{"formula": "tetragonal Gd2MoO5", "sg": "No. 83", "xc": "DFT-r2SCAN", "remark": "the magnetic order is undecided", "largest atomic moment [μB]": 6.88, "magnetisation [T]": 0.00, "lead of parallel spins over the best other order [meV per magnetic atom]": -3}
{"formula": "monoclinic SrCaAgF5", "sg": "No. 14", "xc": "DFT-r2SCAN", "density [g/cm³]": 4.73, "energy above competing phases [meV/atom]": 59, "cohesive energy [eV/atom]": 4.81}
{"formula": "orthorhombic BiMg3O5", "sg": "No. 58", "xc": "r²SCAN+rVV10", "calculated band gap [eV]": 1.79}
{"formula": "monoclinic AgAu6Zn2Al", "sg": "No. 4", "xc": "r²SCAN+rVV10", "volume [Å³/atom]": 16.4}
{"formula": "triclinic Cr2RuS5", "sg": "No. 2", "xc": "r²SCAN+rVV10", "density [g/cm³]": 4.62, "energy above competing phases [meV/atom]": 198, "cohesive energy [eV/atom]": 4.44, "states at Fermi level [per eV per atom]": 0.01}
{"formula": "hexagonal YAlCO", "sg": "No. 186", "xc": "diffusion Monte Carlo on cohesion (with LDA's fixed nodes, against r²SCAN)", "correction by diffusion Monte Carlo to the cohesive energy [eV per atom]": 0.06}
{"formula": "BaAu2O2", "sg": "I41/amd", "xc": "AFQMC on cohesion (with the RPA's size correction)", "cohesive energy by AFQMC [eV per atom]": 4.12, "share of the cohesive energy that comes from correlation [%]": 54}
{"formula": "monoclinic Co2Mn3SiO10(OH)2 (20-1)", "sg": "No. 6", "xc": "r²SCAN+rVV10", "remark": "may be polar", "surface energy [J/m2]": 1.57}